Computed values

At the r2SCAN meta-GGA level, the (100) facet of eta2-CuAl in C2/m, No. 12 (18.7-Å-thick slab) shows a work function of 3.95 eV.

According to HSE06@PBE, the (001) facet of zinc tantalum oxide ZnTa2O6 in C2, No. 5 (17.5-Å-thick slab) has an ionization potential (IP) of 7.35 eV.

According to DFT-LDA, the (100) surface of HfSnO4 in P21/m (11.3 Å film) has an ionization potential (IP) of 7.24 eV.

At the LAK level, a neutral N monovacancy (V_N) (site 6 of 6) in ordered Ga0.5Al1.5BN3 in Cm, No. 8 (36-atom cell, chemical potentials of the pure elements) (remark: doubtful: it includes the strain energy of another functional's geometry) shows a formation energy of 6.11 eV.

At the PET-OMat-S+D3(BJ) (machine-learned potential) level, SnZrN2Cl2 in C2/m, No. 12 shows a bulk modulus B of 48 GPa.

According to DFT (PBE), the (100) facet of hafnium nickel germanide HfNiGe2 in Pmn21, No. 31 (7.8-Å-thick slab) has a DOS near EF (about ±0.2 eV) of 0.536 states/eV per atom.

At the LAK level, Al3Mo3Si2Ge in C2, No. 5 (remark: doubtful: it includes the strain energy of another functional's geometry) shows an enthalpy of formation of -0.32 eV/atom.

According to WC, the (111) surface of diamond cubic Si in Fd-3m (12.6 Å film, hydrogen-capped) has an ionization potential (IP) of 4.76 eV.